formula, space group, system, functional, remark, result
Sc3Ta2NbC6, -, "slab cut parallel to the (010) plane, ~14 Å thick ({11-20} of the parent hexagonal lattice)", DFT (PBEsol), -, density of states within about 0.2 eV of the Fermi level 0.248 states/eV per atom
TiPtAu, I4mm, "(110) surface, 9.4 Å film", r2SCAN+SOC, -, density of states within about 0.2 eV of the Fermi level 0.512 states/eV per atom
Sc4CS3, I4/mmm, -, r2SCAN+D3(BJ), -, density of states within about 0.2 eV of the Fermi level 0.350 states/eV per atom
dihafnium nitride (Hf2N), P-3m1, "(10-10) face, 16.7 Å thin film", DFT (PBEsol), -, density of states within about 0.2 eV of the Fermi level 0.912 states/eV per atom
1T-TiSSe, -, -, DFT (LDA), "doubtful: the k-mesh, or the interpolation on it, may be too coarse", density of states within about 0.2 eV of the Fermi level 0.266 states/eV per atom
Sc3CoIn, P63/mmc, "(10-10) surface, 5.9 Å film", r2SCAN+rVV10, -, density of states within about 0.2 eV of the Fermi level 1.318 states/eV per atom
CrIr2Rh, I-4m2, "(1 0 0) face, 7.5 Å thin film", MS0, -, density of states within about 0.2 eV of the Fermi level 1.169 states/eV per atom; spin polarisation near the Fermi level 25.45 %; largest spin moment on one atom 3.403 μB
HfPdAu2, Pmmn, "(001) surface, 20.0 Å film", hybrid DFT (HSE06), -, density of states within about 0.2 eV of the Fermi level 0.353 states/eV per atom
L10 AuCu, P4/mmm, "(1 0 1) face, 11.1 Å thin film", WC, -, density of states within about 0.2 eV of the Fermi level 0.318 states/eV per atom
Mn2Fe, C2/m, -, DFT (r2SCAN), -, density of states within about 0.2 eV of the Fermi level 1.084 states/eV per atom
Ba3Cu2O6, I4/mmm, "(101) surface, 7.7 Å film", optPBE-vdW, -, density of states within about 0.2 eV of the Fermi level 0.794 states/eV per atom
LaY5Sb6, C2/m, "(010) surface, 6.5 Å film", DFT (r2SCAN), -, density of states within about 0.2 eV of the Fermi level 0.457 states/eV per atom
RhPt2B, Pmmn, -, DFT (r2SCAN), -, density of states within about 0.2 eV of the Fermi level 0.626 states/eV per atom
Zr6RuIn, R-3, "(10-10) face, 9.3 Å thin film", DFT (PBEsol), -, density of states within about 0.2 eV of the Fermi level 1.248 states/eV per atom
Ca3Mg3In2Ga, -, "slab cut parallel to the (10-10) plane, roughly 14 angstroms thick, using the ordered phase's crystallographic axes, outermost calcium atoms replaced by strontium", DFT (PBEsol), doubtful, density of states within about 0.2 eV of the Fermi level 0.620 states/eV per atom
AgSn2Bi, Cmcm, "(001) surface, 4.3 Å film", DFT (r2SCAN), -, density of states within about 0.2 eV of the Fermi level 0.335 states/eV per atom
ordered YAs0.5Sb0.5, P63/mmc, "(11-20) face, 10.4 Å thin film", DFT (PBEsol), -, density of states within about 0.2 eV of the Fermi level 0.358 states/eV per atom
Ir5RhAl6, Cmmm, "(0 1 0) face, 6.3 Å thin film", DFT (r2SCAN), doubtful, density of states within about 0.2 eV of the Fermi level 0.427 states/eV per atom
BaPdAg2Ga4, R-3m, "(10-10) face, 6.3 Å thin film", vdW-DF3-opt2, -, density of states within about 0.2 eV of the Fermi level 0.417 states/eV per atom
Zr2BiO2, I4/mmm, "(1 0 1) face, 3.5 Å thin film", DFT (r2SCAN), -, density of states within about 0.2 eV of the Fermi level 0.373 states/eV per atom
Ca2Cu3Ga, P63/mmc, "(10-10) face, 9.2 Å thin film", r2SCAN+D3(BJ), -, density of states within about 0.2 eV of the Fermi level 0.469 states/eV per atom
NbPd4, I4/m, -, WC, -, density of states within about 0.2 eV of the Fermi level 0.774 states/eV per atom
Nb8Rh, I4/mmm, -, r2SCAN+rVV10, -, density of states within about 0.2 eV of the Fermi level 0.831 states/eV per atom
RhNi2Al3, P4/mmm, "(1 0 1) face, 13.8 Å thin film", HISS, -, density of states within about 0.2 eV of the Fermi level 0.289 states/eV per atom